Calculated properties

[HSE06 on r²SCAN geometries] amorphous InGaZnO4 with a low mass density of 4.75 g cm⁻³, O atom (bonded to 3 In at 2.04 to 2.13 Å) (the lower in coupling of 2 such), defect-free, quenched sample 4 (remark: such values missed their lab check; a learned potential made the glass; the sign means little, as η is near 1): C_Q (e²qQ/h) of ¹⁷O = 3.60 MHz